- otherwise H-covered Si(001)-2×1, with one C atom in the nearest like top site that isn't bonded to the site, reaction SiHCl3(g) → SiHCl2* + Cl* (dissociative adsorption) at the two atoms of one dimer (bare Si and bare Si), 2.36 nm² cell: transition-state theory on RPBE//r2SCAN+rVV10 (remark: r2SCAN+rVV10 missed its lab check on barriers) log10 of the reaction rate per free site in s⁻¹ from the gas at 1 Torr and 400 °C -2.4, log10 of the reaction rate per free site in s⁻¹ from the gas at 1 Torr and 600 °C -1.5, log10 of the reaction rate per free site in s⁻¹ from the gas at 1 Torr and 800 °C -0.9, log10 of the reaction rate per free site in s⁻¹ from the gas at 1 Torr and 1000 °C -0.5
- low-cristobalite SiO2(101) with 4.9 single silanol groups per square nanometre, reaction O-HfCl3* + H2 → O-HfHCl2* + HCl (co-reactant's ligand exchange; following O-H* + HfCl4 → O-HfCl3* + HCl; the grafted Hf is bonded to one O and one OH of the surface), 1.63 nm² slab cell: transition-state theory on RPBE//r2SCAN+rVV10 (remark: r2SCAN+rVV10 missed its lab check on barriers; the products lie above the transition state) log10 of the reaction rate per free site in s⁻¹ from the gas at 1 Torr and 100 °C -20.2, log10 of the reaction rate per free site in s⁻¹ from the gas at 1 Torr and 200 °C -15.2, log10 of the reaction rate per free site in s⁻¹ from the gas at 1 Torr and 300 °C -12.0, log10 of the reaction rate per free site in s⁻¹ from the gas at 1 Torr and 400 °C -9.7
- beta-Si3N4 (0001) surface bearing 6.0 NH2 and 6.0 NH per nm², etch step (*N)2(*NH)Si(NH2) + HF(g) → (*N)2(*NH)SiF + NH3(g) (HF replacing NH2), lateral cell area of 1.50 nm²: transition-state theory on r2SCAN+rVV10 (remark: this method missed its lab check on barriers) log10 of the reaction rate per free site (s⁻¹) from the gas at 1 Torr and 250 °C -0.5, log10 of the reaction rate per free site (s⁻¹) from the gas at 1 Torr and 600 °C 0.7, log10 of the rate coefficient in s⁻¹ for crossing the activation barrier from the adsorbed state, 25 °C -5.6, log10 of the rate coefficient in s⁻¹ for crossing the activation barrier from the adsorbed state, 250 °C 2.2, log10 of the rate coefficient in s⁻¹ for crossing the activation barrier from the adsorbed state, 600 °C 6.3
- biaxially strained (+1.5%) clean Si(001)-(2×1), reaction SiHCl3(g) → SiHCl2* + Cl* (dissociative adsorption; the two halves go to the two atoms of one dimer) at whichever two nearby dimer atoms give the lowest path (bare Si and bare Si), 2.44 nm² slab cell: transition-state theory on rev-vdW-DF2//r2SCAN+rVV10 (remark: r2SCAN+rVV10 missed its lab check on barriers; a barrierless path may exist) log10 of the reaction rate per free site in s⁻¹ from the gas at 1 Torr and 400 °C 2.3, log10 of the reaction rate per free site in s⁻¹ from the gas at 1 Torr and 600 °C 2.1, log10 of the reaction rate per free site in s⁻¹ from the gas at 1 Torr and 800 °C 2.0, log10 of the reaction rate per free site in s⁻¹ from the gas at 1 Torr and 1000 °C 1.9, lg(k/s⁻¹), adsorbed state → TS, at 400 °C 10.8, lg(k/s⁻¹), adsorbed state → TS, at 600 °C 11.0
- hydrogen-covered AlN(0001), reaction Al(CH3)3(g) + H* → Al(CH3)2* + CH4(g) (exchange with a surface group; the molecule's C atom bonds to the surface group's H atom, and the rest of the molecule stays on the surface) at a surface Al atom, H on 3 of every 4 surface atoms, 1.00 nm² slab cell: transition-state theory on rev-vdW-DF2//r2SCAN+rVV10 (remark: not checked against measurements; other bonds change too) log10 of the reaction rate per free site in s⁻¹ from the gas at 1 Torr and 1100 °C -1.5, log10 of the reaction rate per free site in s⁻¹ from the gas at 1 Torr and 1350 °C -1.3, log10 of the reaction rate per free site in s⁻¹ from the gas at 1 Torr and 1600 °C -1.2
- Cl-covered Si(001)-2×1, reaction P(SiH3)3(g) + Cl* → P(SiH3)2* + SiH3Cl(g) (exchange with a surface group; the two bonds swap partners) at a surface Ge atom next to Si, 2.36 nm² slab cell: transition-state theory on ωB97M-V//r2SCAN+rVV10 (remark: not checked against measurements) log10 of the reaction rate per free site in s⁻¹ from the gas at 1 Torr and 400 °C -5.8, log10 of the reaction rate per free site in s⁻¹ from the gas at 1 Torr and 600 °C -4.7, log10 of the reaction rate per free site in s⁻¹ from the gas at 1 Torr and 800 °C -4.0, log10 of the reaction rate per free site in s⁻¹ from the gas at 1 Torr and 1000 °C -3.5, lg(k/s⁻¹), adsorbed state → TS, at 400 °C 2.9, lg(k/s⁻¹), adsorbed state → TS, at 600 °C 4.4
- Si0.75Ge0.25 (001) 2x1, clean, fully strained to Si, in-plane strain −1.0%, reaction SiH2Cl2(g) → SiHCl2* + H* (dissociative adsorption) at the two atoms of one dimer (bare Si and bare Si), 2.36 nm² slab cell: transition-state theory on r2SCAN+rVV10 (remark: this method missed its lab check on barriers; one random arrangement of the alloy) log10 of the reaction rate per free site in s⁻¹ from the gas at 1 Torr and 400 °C 1.6, log10 of the reaction rate per free site in s⁻¹ from the gas at 1 Torr and 600 °C 1.7, log10 of the reaction rate per free site in s⁻¹ from the gas at 1 Torr and 800 °C 1.7, log10 of the reaction rate per free site in s⁻¹ from the gas at 1 Torr and 1000 °C 1.8, lg(k/s⁻¹), adsorbed state → TS, at 400 °C 9.9, lg(k/s⁻¹), adsorbed state → TS, at 600 °C 10.4
- bare bixbyite In2O3(111) slab, etch step CH3F(g) → CH3 (on 1 O) + F (on 2 In) (CH3F breaking its C-F bond), periodic slab with a lateral area of 1.78 nm²: transition-state theory on r2SCAN+rVV10 (remark: not checked against measurements) log10 of the reaction rate per free site in s⁻¹ from the gas phase at 1 Torr and 250 °C -6.4, log10 of the reaction rate per free site in s⁻¹ from the gas phase at 1 Torr and 600 °C -2.3, log₁₀[k(25 °C)/s⁻¹] for reaction from the adsorbed complex -14.5, log₁₀[k(250 °C)/s⁻¹] for reaction from the adsorbed complex -2.8, log₁₀[k(600 °C)/s⁻¹] for reaction from the adsorbed complex 3.5